DFT results

| formula | system | functional | Eckart tunneling correction factor for the highest transition state at 100 °C | Eckart tunneling correction factor for the highest transition state at 200 °C | Eckart tunneling correction factor for the highest transition state at 300 °C | Eckart tunneling correction factor for the highest transition state at 400 °C |
|---|---|---|---|---|---|---|
| gas-phase conversion of SiH2I2 to SiH2INHC(CH3)3 via protonolysis by (CH3)3CNH2 with release of HI | - | ωB97M-V//ωB97X-D3(BJ) | 1 | 1 | 1 | 1 |
| gas-phase reaction Mo(N(CH3)2)4 + cyclo[OSiH2OSiH2] → Mo(OSiH2OSiH2N(CH3)2)(N(CH3)2)3 | second reactant: a molecular model of a siloxane ring of two Si; surface modeled: silica | ωB97M-V//ωB97X-D3(BJ) | 1 | 1 | 1 | 1 |